Simulation summary

r2SCAN+D3(BJ) predicts that the (010) surface of Li3AlGa2O6 (space group Cm) (13.8 Å film) has a CBM depth below vacuum of 3.89 eV.
LDA predicts that the (100) surface of InAl2As2Sb (space group I-4m2) (4.2 Å film) has a CBM depth below vacuum of 3.80 eV.
HSE06 gives InAl3P2As2(11-20) (space group R3m) (10.0 Å film) a CBM depth below vacuum of 4.28 eV.
HSE06 predicts that PbTe2(0 0 1) (space group Pa-3) (7.6 Å film) has a CBM depth below vacuum of 3.30 eV.
HSE03 predicts that AlNbO4(0 0 1) (space group P2/c) (12.2 Å film) has a CBM depth below vacuum of 3.49 eV.
r2SCAN predicts that the (100) surface of BeGeN2 (space group Pna21) (10.3 Å film) has a CBM depth below vacuum of 3.98 eV.
HISS gives a (100)-oriented slab of CuAsSe2 (about 8 Å thick (on the ordered crystal's own axes), with P for the outermost As) a CBM depth below vacuum of 4.77 eV.
PBEsol gives SrTe3(1 0 0) (space group P-421m) (15.5 Å film) a CBM depth below vacuum of 4.10 eV.
r2SCAN gives Rb2AgCl7(0 1 0) (space group C2/m) (13.7 Å film) a CBM depth below vacuum of 6.34 eV.
SOGGA predicts that the (010) surface of CsThS2F (space group P21/m) (10.4 Å film) has a CBM depth below vacuum of 2.32 eV.
PBEsol predicts that Lu2Te3(0 0 1) (space group Fddd) (6.3 Å film) has a CBM depth below vacuum of 3.83 eV.
PBEsol+D3(BJ) gives Na2TlPO4(1 0 0) (space group I-42m) (5.6 Å film) a CBM depth below vacuum of 2.03 eV.
LDA predicts that CsRbH2Cl4(1 0 0) (space group I422) (10.7 Å film) has a CBM depth below vacuum of 2.15 eV.
PBEsol predicts that MgZrN2(1 1 0) (space group I41/amd) (11.0 Å film) has a CBM depth below vacuum of 3.09 eV.
HISS+SOC gives LiScPdSn(1 1 0) (space group F-43m) (4.6 Å film) a CBM depth below vacuum of 2.69 eV.
r2SCAN+D3(BJ)-ATM predicts that the (100) surface of Zn6S5Te (space group C2) (17.4 Å film) has a CBM depth below vacuum of 3.52 eV.
r2SCAN+D3(BJ) gives CsBH4(0 0 1) (space group F-43m) (14.4 Å film) a CBM depth below vacuum of 0.76 eV.
r2SCAN gives the (010) surface of BaLaNO (space group Pca21) (8.6 Å film) a CBM depth below vacuum of 0.78 eV.
r2SCAN gives the (100) surface of BaMgAsF (space group P4/nmm) (6.5 Å film) a CBM depth below vacuum of 2.42 eV.
sX-LDA gives CdHgS2(1 0 0) (space group Pna21) (7.2 Å film) a CBM depth below vacuum of 4.59 eV.
r2SCAN gives a neutral V_S center (site 2 of 3) in a sheet of ZnPS3 (30-atom cell) (remark: doubtful) a CBM depth below vacuum of 3.69 eV.
HSE06 gives Mg2Cd3S4Te(11-20) (space group R3m) (8.3 Å film) a CBM depth below vacuum of 3.71 eV.
N12 predicts that a freestanding sheet of PbSnSe2 (space group R3m) (1 layer) (remark: doubtful) has a CBM depth below vacuum of 4.69 eV.
WC predicts that KNaPdSe2(1 1 0) (space group Cmc21) (10.7 Å film) has a CBM depth below vacuum of 3.46 eV.